Within r2SCAN, KLu(CO3)2 (R-3m) is found to have a D_calc of 4.05 g/cm^3 and a cohesion energy of 6.03 eV per atom.

Within r2SCAN, diniobium pentoxide (I-4) is found to have a D_calc of 4.58 g/cm^3, an E_compound − E_competing phases of 6 meV/atom and a cohesion energy of 6.75 eV per atom. When Nb2O5 (monoclinic) is measured, the density is 4.6 g/cm³. When Nb2O5 (phase not stated) is measured, the cohesive energy is 6.85 eV per atom (atomization enthalpy at 298 K, from measured heats, thermochemical cycle).

Within r2SCAN+rVV10, NaInSiO4 (Pnma) is found to have a D_calc of 4.57 g/cm^3, an E_compound − E_competing phases of -15 meV/atom and a cohesion energy of 5.34 eV per atom.

ordered TaSe0.5S1.5 (P-3m1) was studied in r2SCAN, where its D_calc equals 7.00 g/cm^3, its E_compound − E_competing phases equals 24 meV/atom, its cohesion energy equals 5.66 eV per atom and its DOS(E_F) equals 0.45 per eV per atom.